PBEsol+DMFT run on Nb3ReS6Se2 (#44) finished: calculated band gap = 0.00 eV